Within r2SCAN molecular dynamics, the recoil ejection of F from the surface of OH-terminated a-Al<sub>2</sub>O<sub>3</sub>, reconstructed, then dosed with HF at 0.9 nm⁻² (one trajectory with 8.697 eV imparted along the outward normal to F lying 0.72 Å below the uppermost atom and held to the surface by 1 F-Al bond, 1.11 nm² surface cell at 0 K) (remark: a learned potential made the glass) is found to have a highest force resisting the escape of F from the surface of 3.65 eV/Å, a F rise at F<sub>max</sub> of 0.63 angstrom, a polar emission angle as the F comes clear of the surface of 22 deg, an in-plane kinetic energy of F on leaving the surface of 0.29 eV, an instantaneous kinetic energy of the substrate atoms as the F breaks clear of 0.35 eV and a largest displacement of any substrate atom when the fluorine atom breaks free of the surface of 0.46 angstrom.